Simulation summary

[PBEsol] L12 AgPt₃ (Pm3̄m): lowest optical phonon at the zone centre (negative if imaginary) = 124.3 cm⁻¹